Computed values

Q: What does DFT (r2SCAN) give for A15 IrTi3?
A: The largest atomic magnetic moment is 0.34 Bohr magnetons, the saturation magnetic polarisation Js is 0.07 T, the modulus of the electron spin polarization P(EF) is 1 % and the energy of the lowest non-ferromagnetic order relative to the ferromagnetic state is -4 meV per magnetic atom.

Q: What does DFT (r2SCAN) give for ZnRhNd [#62]?
A: The crystal density is 8.72 g/cc, the energy above the convex hull of competing phases is -27 meV atom⁻¹ and the electronic density of states at the Fermi level N(EF) is 0.47 per eV per atom.

Task: estimate the DFT (r2SCAN) result for ScBi16Gd15O48 [#146] (remark: the magnetic order is undecided).
Answer: total magnetic moment per atom 0.09 Bohr magnetons per atom

Q: What does r²SCAN+rVV10 give for a (2-1-11)-oriented surface of Mo3CsCl7 [#163]?
A: The surface formation energy is 0.24 J/m².

Task: estimate the DFT (r2SCAN) result for a (1 1 -1)-oriented surface of SnPd2BaSb [#11].
Answer: surface formation energy 0.78 J/m²

Task: estimate the r²SCAN+U result for Cr2Ba2CsF11 [#139].
Answer: bulk modulus 43 GPa

Task: estimate the hybrid DFT (HSE06) result for ZnMg2Te3 [#36].
Answer: theoretical smallest direct band-gap energy Eg,dir 3.03 eV

Q: What does hybrid DFT (HSE06) give for Mo2Nd3Li3O12 [#230] (remark: 4f levels left out)?
A: The theoretical smallest direct band-gap energy Eg,dir is 3.95 eV.

Q: What does the study of a defect (r²SCAN, against HSE06's band edges) give for a F interstitial (F_i) in Ti3Ba4O10 [#42]?
A: The defect formation energy at mid-gap under the most favorable growth conditions is 1.13 eV and the mid-gap formation enthalpy ΔHf of the F interstitial (Δμ_F = 0 relative to the element) is -2.71 eV.

Task: estimate the r²SCAN+rVV10 result for TiZr3O8 [#1].
Answer: total magnetic moment per atom 0.00 Bohr magnetons per atom

Task: estimate the DFT (r2SCAN) result for Al12Si [#204].
Answer: rigidity modulus 31 GPa and modulus of elasticity 82 GPa

Task: estimate the RPBE result for a (1 0 3)-oriented surface of Pd13B2 [#2] (remark: on (103)).
Answer: dissociative adsorption barrier of gas-phase O2 (RPBE) 0.00 eV

Q: What does r²SCAN+U give for ScCu8Ba15O24 [#1]?
A: The formation energy per atom is -2.28 eV per atom.

Task: estimate the r²SCAN+U result for Cu16In7BO32 [C2] (remark: the magnetic order is undecided).
Answer: total magnetic moment per atom 0.00 Bohr magnetons per atom

As measured, MnO2H2 (P-3m1) has a density of 3258 kg/m³ (trigonal, 286 K).
Task: estimate the r²SCAN+U+rVV10 result for pyrochroite MnO2H2 [#164].
Answer: crystal density 3.38 g/cc and energy above the convex hull of competing phases -24 meV atom⁻¹

Q: What does hybrid DFT (HSE06) give for Bi2WO6 [Aea2]?
A: The theoretical smallest direct band-gap energy Eg,dir is 3.32 eV.